DFT results

Lu2Au2In (space group P4/mbm), monocrystalline with (110) top facet, current flow along [001], zero surface specularity by RPBE + a Boltzmann size-effect model (remark: not checked against measurements; its bulk resistivity comes from a calculation that missed its lab check; the phonons aren't converged; the lattice has imaginary phonons at 295 K in one or more functionals) -> electrical resistivity at T = 295 K for a square cross-section interconnect line with 5 nm width 29.6 μΩ cm, electrical resistivity at T = 295 K for a square cross-section interconnect line with 10 nm width 26.4 μΩ cm, electrical resistivity at T = 295 K for a square cross-section interconnect line with 20 nm width 24.8 μΩ cm